| Formula | Symmetry | Theory | Excess enthalpy over a mechanical mixture of R-3m Mg₂Zn₃Al and R-3m Li₂Zn₃Al [meV per atom] |
|---|---|---|---|
| AlLiMgZn₃ | R3m | HSE06 hybrid DFT | -21.58 |